When PbSiGe6 [#82] is calculated with PBEsol, the average volume per atom is 24.4 Å³/atom. When Rh4AuPb3 [P4/mmm] is calculated with PET-OMat-S (machine-learned potential), the average volume per atom is 18.3 Å³/atom.